DFT results

* rutile TiO2, vanadium substitutional on titanium, charge 0, spin 1/2, about C2v symmetry, nucleus: V with 6 O at 1.73 to 2.16 Å, part of the defect and with the most spin: DD-PBE0 on HSE06 geometries (remark: not checked against measurements; its structure isn't quite that of the measured centre) ⁵¹V quadrupolar coupling constant -7.36 MHz
* clean (001) face of HfO2 in the monoclinic phase, Mo atom (in F4Mo; bonded to 4 F, and to 2 O of the surface) of reacted MoF6 (split into F4Mo (on Hf and O) and 2 × F (on Hf)), areal coverage of 0.95 per square nanometer: PBEsol ΔSCF on r²SCAN+rVV10 geometries (remark: not checked against measurements; the surface is metastable, as it has a lower form; other products may be lower; less sure, as electrons probably drifted into a level that the hole pulls down; less sure for a transition metal in a compound) shift in Mo 3d5/2 core ionisation energy relative to molybdenum attached to 6 F in MoF6 gas -3.52 eV
* unmodified GaN (10-10) surface, ordered monolayer of the amine C10H6F17N (R-NH2 → RNH2*, R = 1H,1H,2H,2H-perfluorodecyl), Γ = 3.04 molecules nm⁻², 1/cell: rev-vdW-DF2 (remark: not checked against measurements; protons moved, so the layer isn't quite the equation's product) ΔE_rxn per molecule (vs uncoated surface + gas, negative if favourable) -2.75 eV, areal reaction energy ΔE/A (uncoated surface and gas as reference, ΔE < 0 favorable) -8.4 eV/nm²
* 4H-SiC (space group P63mc), C on Si's site next to a vacancy of Si, on the hexagonal site of Si and the quasi-cubic site of Si, net spin 2 μB at charge -2 and 1 μB at charge -3: hybrid DFT (HSE06) (remark: the spin is unsure; such values missed their lab check) structural relaxation energy of the q = -2 state from the atomic positions of the q = -3 state 0.32 eV, HR factor, q = -2, starting at the q = -3 geometry 4.3, energy of the effective phonon mode at charge -2, 1D configuration coordinate for the -2/-3 transition 66 meV, structural relaxation energy of the q = -3 state from the atomic positions of the q = -2 state 0.35 eV, HR factor, q = -3, starting at the q = -2 geometry 4.5, energy of the effective phonon mode at charge -3, 1D configuration coordinate for the -2/-3 transition 71 meV
* β-Si3N4(0001) with 6.0 NH2 and 6.0 NH per nm², Si atom (in a molecule with no bond to the surface; bonded to 2 H and 2 N) of intact adsorbed SiH2(NHtBu)2, coverage 0.67 per nm²: HSE06 ΔSCF on r²SCAN+rVV10 geometries (remark: its lab check passed, but had no case like this) Si 2p3/2 core ionization energy (relative to the vacuum level of the surface with no adsorbate, calibrated using one experimental peak) 105.19 eV, Si 2p3/2 CLS relative to the substrate component 0.51 eV
* Au(111) (clean surface), ordered monolayer of the alcohol C10H5F17O (R-OH → RO* + ½ H2, R = 1H,1H,2H,2H-perfluorodecyl), Γ = 2.75 molecules nm⁻², 1/cell: r²SCAN+rVV10 on rev-vdW-DF2 geometries (remark: not checked against measurements; without the herringbone reconstruction) ΔE_rxn per molecule (vs uncoated surface + gas, negative if favourable) -0.07 eV, substrate workfunction (WF) before SAM deposition 5.28 eV
* ZB GaAs, carbon–selenium defect pair (C_As–Se_As), charge 0, Cs symmetry, local vibrational mode: the 2nd highest of 3: DFT (r2SCAN) fraction of the mode's kinetic energy localized on the defect's C atom 0.94, fraction of the mode's kinetic energy on a Ga atom 2.06 Å from the defect's C atom (larger fraction of 2 such atoms) 0.03, kinetic energy fraction of the mode localized on the smaller contributor of the 2 Ga neighbors at 2.06 Å from the defect C 0.03, angle of the mode eigenvector to a ⟨110⟩ axis at the defect's carbon atom 0 deg
* SiO2/4H-SiC structure (polar faces) after nitridation, C atom (bonded to 1 H at 1.11 Å and 3 Si at 1.86 to 1.90 Å; bonded to the added H; 1.1 Å into the 4H-SiC from the interface at the C face (000-1) of 4H-SiC) at interstitial H (charge 0; spin moment 1 μB; 2.1 Å into the 4H-SiC from the interface at the C face (000-1) of 4H-SiC) in a stack: PBEsol ΔSCF on HSE06 geometries (remark: atoms' shifts narrowly missed their lab check; one small model of the interface; the mean of any spin-split line) C 1s CLS vs. the mean BE inside defect-free 4H-SiC 0.15 eV
* In-Ga-O in the amorphous phase (In:Ga at. ratio 2:1), In atom (bonded to 4 O; to 5 O without the defect; 2.57 Å from the defect) at an O vacancy holding two H (charge +2; as one H on metal and a hydroxyl; the missing O was bonded to 4 In; nearest metals In at 2.1 Å, In at 2.2 Å, In at 2.5 Å, In at 2.6 Å and Ga at 3.6 Å): DFT (r2SCAN) (remark: not checked against measurements; a learned potential made the glass; without the cell's charged background, about 0.2 eV higher per unit of positive charge; with the core hole its sign may differ) initial-state In 1s binding energy relative to the average for indium in the defect-free film 0.44 eV, initial-state ΔBE(In 1s) vs. the same atom without the defect 0.43 eV
* monoclinic ZrO2, lanthanum–niobium defect pair (La_Zr–Nb_Zr), charge -1, spin 1/2, about C1 symmetry, nucleus: La with 7 O at 2.27 to 2.45 Å, part of the defect, 3.37 Å from the atom with the most spin: DD-PBE0 on HSE06 geometries (remark: hardly checked against measurements for such a metal; the isotropic part lacks core polarization) ¹³⁹La isotropic hyperfine coupling constant 2.33 MHz, axial component T of the ¹³⁹La A-tensor (A∥ = a_iso + 2T) 0.60 MHz
* O vacancy close to the SiO2/Si0.25Ge0.75(001) interface, with unstrained Si0.25Ge0.75, 1.4 Å into the amorphous SiO2 from interface 1, total charge 0, reaction: Si-Si + H2 → Si-H + H-Si: HISS (remark: one path at one site in one model; the reactants have a lower arrangement; not checked against measurements) activation barrier in the forward direction 2.80 eV
* Ga-Zn-O in the amorphous phase (Ga:Zn at. ratio 5:1), Ga atom (bonded to 5 O at 1.82 to 2.20 Å), defect-free, melt-quenched sample 4: r²SCAN with semicore states (remark: such values missed their lab check; a learned potential made the glass) ⁷¹Ga QCC (C_Q) 25.8 MHz
* ferroelectric LiTaO3, cobalt in an interstitial position (Co_i): DFT (r2SCAN) (remark: this charge state isn't settled) cobalt Bader net charge at a total defect charge of +6 1.74 e, cobalt Bader net charge at a total defect charge of +5 1.71 e
* the reaction Rh(MeCp)(chd)* + O* → Rh(cyclo[CH2CHCHCHCHCH])(MeCp)* + OH* on Rh(100), chd: 1,3-cyclohexadiene: r²SCAN+rVV10//rev-vdW-DF2 (remark: this method puts whole depositions too far uphill; an adsorbed state has a lower form, perhaps behind a barrier; a bond is so stretched that an adsorbate may be little more than its pieces) reaction energy with each species adsorbed separately -3.39 eV
* single Mg adatom on the Zn(0001) surface: transition-state theory on PBEsol with r²SCAN+rVV10's prefactor (remark: the same calculation in r2SCAN+rVV10 missed its lab check on barriers; only a scale, as the barrier is under 3 kT) hopping rate per path in the easiest direction at 25 °C 7.1e+11 s⁻¹, hopping rate per path in the easiest direction at 100 °C 7.6e+11 s⁻¹, hopping rate per path in the easiest direction at 250 °C 8.3e+11 s⁻¹, hopping rate per path in the easiest direction at 400 °C 8.8e+11 s⁻¹
* Al(CH3CH(CH2)CH3)2(hfac) adsorbed on Al/Cu-terminated η2-CuAl(001) (axes b < c < a), hfac: hexafluoroacetylacetonate: rev-vdW-DF2 shortest O–Al bond length between adsorbate and surface 1.91 angstrom, shortest C–Al bond length between adsorbate and surface 2.20 angstrom, longest Al–C bond in the adsorbed species 2.01 angstrom, longest C-C bond length in the adsorbate 1.55 angstrom, longest Al–O bond in the adsorbed species 1.93 angstrom, longest O–C bond in the adsorbed species 1.47 angstrom
* gas-phase reaction SiH(CH3)3 + PH3 → CH3Si(CH3)2PH2 + H2: transition-state theory with Eckart tunneling on r²SCAN-D4//ωB97X-D3(BJ) (remark: the same calculation in ωB97M-V missed its lab check on rates) log₁₀ of the second-order rate constant (cm³ molecule⁻¹ s⁻¹) in the infinite-pressure limit at 100 °C -44.1, log₁₀ of the second-order rate constant (cm³ molecule⁻¹ s⁻¹) in the infinite-pressure limit at 200 °C -37.9, log₁₀ of the second-order rate constant (cm³ molecule⁻¹ s⁻¹) in the infinite-pressure limit at 300 °C -33.6, log₁₀ of the second-order rate constant (cm³ molecule⁻¹ s⁻¹) in the infinite-pressure limit at 400 °C -30.5
* ordered Hf0.5Zr0.5O2 (space group Pc, monoclinic), aluminum–hydrogen defect pair (Al_Zr–H_i), polar orthorhombic phase, Hf and Zr in alternate (001) planes, charge -1, spin 1/2, about C1 symmetry, nucleus: Hf with 7 O at 2.05 to 2.27 Å, 3.28 Å from the atom with the most spin: PBEsol on HSE06 geometries (remark: this charge is never the stable one) site spin magnetisation (Voronoi-cell integration) 0.113 electrons
* the aqueous cleavage of the Si-O bond of Si(OH)F2-OSiH3 (a cluster model of SiO2) by water, 1 further explicit water, in pure water, an alternative to the lowest path found, associative path: LC-ωPBE-D3(BJ)/SMD//B3LYP-D4 (remark: this method missed its lab check) maximum Gibbs energy rise from the reactants or any minimum to a later transition state at 25 °C 66.2 kJ/mol
* adsorbate-free Cu (110) facet, C atom (in C2H6Al; bonded to 3 H and Al, and to Cu of the surface) of the adsorbed product of the step AlMe3 → AlMe2* + Me*, areal coverage of 0.93 per square nanometer: RPBE ΔSCF on r²SCAN+rVV10 geometries (remark: its lab check passed, but had no case like this; the product may have lower forms) C 1s core-level binding energy relative to E_F (calibrated against one experimental peak) 283.74 eV
* reaction Ru(dmpd)2* → Ru(CH3C(CH)CHC(CH2)CH3)(dmpd)* + H* on Ru(0001) precovered with 10.1 H per nm², 1.59 nm² cell, dmpd: 2,4-dimethylpentadienyl: r²SCAN+rVV10//rev-vdW-DF2 (remark: the same calculation in rev-vdW-DF2 missed its lab check on clean surfaces' barriers; the search may have missed a lower arrangement of the layer; any barrier to entering the layer is left out) E_TS relative to the gas-phase reactant -1.24 eV
* Ga-Zn-O in the amorphous phase (Ga:Zn at. ratio 1:5), O atom (bonded to 1 Ga and 3 Zn; 2.45 Å from the defect) at an O vacancy (charge +2; the missing O was bonded to 1 Ga and 2 Zn; nearest metals Ga at 2.4 Å, Zn at 2.7 Å, Zn at 2.7 Å, Zn at 2.7 Å and Zn at 2.8 Å): LAK on r²SCAN geometries (remark: such values missed their lab check; a learned potential made the glass) NQCC C_Q for ¹⁷O -2.68 MHz
* the reaction CH2NH* → CH2* + NH* on Al/Ru-terminated RuAl(110): r²SCAN+rVV10//rev-vdW-DF2 (remark: the same calculation in rev-vdW-DF2 missed its lab check; the slab's lower magnetic state isn't used) energy barrier for the surface reaction from the adsorbed initial state 1.15 eV, E_TS relative to the gas-phase reactant -1.03 eV
* amorphous multicomponent oxide with In, Ga and Zn cations in a mole ratio of 2:3:1, O atom (bonded to 3 Ga; 3.42 Å from the defect) at interstitial H (charge -1; as a hydroxyl; nearest metals Zn at 2.4 Å, In at 2.5 Å, In at 2.5 Å, Ga at 2.7 Å and Ga at 2.7 Å): DFT (r2SCAN) (remark: not checked against measurements; a learned potential made the glass; metals trap two of the electrons, and in HSE06 such forms are almost never as stable as charge +1; without the cell's charged background, about 0.2 eV higher per unit of positive charge; with the core hole its sign may differ) initial-state O 1s binding energy relative to the average for oxygen in the defect-free film 0.41 eV, initial-state ΔBE(O 1s) vs. the same atom without the defect -0.26 eV